Simulation summary

Task: estimate the transition-state theory on HSE06-D3(BJ)//r2SCAN+rVV10 result for the reaction O-H* + Ru(tmm)(CO)3 → O-Ru(CO)3(tmm·H)* (Ru(tmm)(CO)3 = tricarbonyl(trimethylenemethane)ruthenium) at a full inhibitor layer of 1,3-dimethylimidazol-2-ylidene (bound by IMe + H* → C5H9N2*; 0.7 per nm²) on methylated amorphous SiO2 (a model of SiOCH), with 2.8 Si-CH3 and 1.4 OH per nm² (1.45 nm² cell, gas at 10 Pa) (remark: not checked against measurements; from a constrained structure, not a true saddle; one patch of a glass that a learned potential made; the slab may have a lower form; the true top may be higher; with estimated vibrations).
Answer: Arrhenius E$_a$ of the reaction from the adsorbed state at 250 °C 1.06 eV, log10 of the rate constant from the adsorbed state in s⁻¹ at 250 °C 2.8, lg(k$_{rev}$/s⁻¹), T = 250 °C 5.0 and lg(r$_f$ / s⁻¹) per site, reverse reaction excluded, T = 250 °C -6.0